1. wurtzite aluminum nitride, Mn_Al, charge +2, spin 1, about C3v symmetry, nucleus: N with 1 Mn at 1.81 Å and 3 Al at 1.97 to 1.98 Å, 1.81 Å from the atom with the most spin: r2SCAN on HSE06 geometries (remark: in a test radical the isotropic part was over 25% off the all-electron value) isotropic ¹⁴N hfcc -1.20 MHz, ¹⁴N anisotropic hyperfine constant b (A∥ = a + 2b) -1.88 MHz
2. hexagonal boron nitride, (Al_B + Be_B) complex, at the measured lattice, charge 0, spin 1/2, about C1 symmetry, nucleus: N with 3 B at 1.43 to 1.47 Å, 2.4 Å from the atom with the most spin: PBEsol on HSE06 geometries isotropic ¹⁴N hfcc 3.46 MHz, ¹⁴N anisotropic hyperfine constant b (A∥ = a + 2b) 2.56 MHz, ¹⁴N quadrupole coupling constant e²qQ/h 0.61 MHz, Voronoi spin population of the atom 0.045 electrons